Simulation summary

Crystal, Space group, Theory, Threshold energy for direct absorption of 1 per micrometer [eV], Calculated absorption edge offset above Eg [eV], Threshold energy for direct absorption of 10 per micrometer [eV], α at 589 nm (direct transitions only) [per μm], Limiting efficiency of a 0.5-micrometre-thick solar cell based on the direct absorption spectrum [%]
Rb2CrF5, "Pnma, no. 62", r2SCAN+U shifted to the HSE06 gap, 6.27, 0.52, 6.90, 0.00, 0.0